We ran r2SCAN meta-GGA on B at the Σ11 (332)[1-10] symmetric tilt grain boundary in bcc Mo (most stable interstitial site, one solute atom per 0.93 nm²) (remark: this method missed its lab check) and found that its ΔE_seg from a bulk Mo interstitial site (negative = attractive) is -2.35 eV.